Simulation summary

| Crystal | System | Method | Remark | r(Al_attacked–O_leaving) [angstrom] | d(Al–H) between the attacked atom and the attacking atom from the molecule [angstrom] | Attacking hydrogen–transferred hydrogen separation [angstrom] | Distance d(O–H) between the leaving and transferred atoms [angstrom] |
|---|---|---|---|---|---|---|---|
| Al2SiO5 in the amorphous state | reaction Al-O + H2 → Al-H + H-O of one molecule with one Al-O bond, representative Al–O bond of 1.87 Å, attacked Al 5-coordinated by O, leaving O bonded to 4 Al at 84°, 123° and 138° to the bond, product state | r2SCAN+rVV10 | a learned potential made the glass; other bonds change too | 3.02 | 1.72 | 3.18 | 0.98 |
| LaAlO3 in the amorphous state | reaction Al-O + H2 → Al-H + H-O of one molecule with one Al-O bond, at a 1.78 Å Al–O bond taken as representative, attacked Al coordinated to 4 O, leaving O to 2 Al and 1 La at angles of 114° and 122° to the bond, IS with the molecule adjacent | r2SCAN+rVV10 | a learned potential made the glass | 1.78 | 3.49 | 0.75 | 2.30 |